[GGA-PBEsol] Σ5 (310)[001] symmetric tilt coincidence-site-lattice boundary in CsCl-type RhAl with Cl occupying the Rh site, A = 0.84 nm² per solute (remark: not checked against measurements): impurity segregation energy at the most favourable site with respect to a substitutional lattice site in bulk RhAl (negative = exothermic) = -2.25 eV